The (010) surface of NbPdSi [Pnma] (7.5 Å film) was studied in optB88-vdW (remark: doubtful: it includes the strain energy of another functional's geometry), where its surface formation energy equals 2.4 J m-2.

A (110) slab of orthorhombic RuB$_{2}$ (4.9 Å slab) was studied in r²SCAN, where its surface formation energy equals 2.3 J m-2.